initially bare Ru(0001), after adsorbing 4.0 I per nm² (0.76 nm² cell) was studied in r²SCAN+rVV10 (remark: from a provisional projection), where its average per-bond ICOHP of a 3-fold ruthenium-coordinated iodine adatom at an fcc site (I–Ru bonds) equals -1.77 eV and its mean iodine–ruthenium bond order from ICOBI for added iodine bound to 3 ruthenium atoms in a face-centered cubic hollow site equals 0.32.